First-principles data

the aqueous cleavage of the Ga-As bond of Ga(OH)2(H2O)-AsH2 (a cluster model of GaAs) by OH⁻ (1 further explicit water, etchant at 1 mol/L, hydrolysis) was studied in ωB97M-V/C-PCM//B3LYP-D4 (remark: this method missed its lab check; the change with temperature is unreliable; the metal has fewer neighbors than in many solids, so may react far more easily than its film; the metal may hold too few waters; with so few waters the barrier may be far off; ωB97M-V's barriers on metals are below measured ones), where its log10 of the Eyring rate constant per bond (s⁻¹) at 80 °C and 1 M etchant equals 0.1.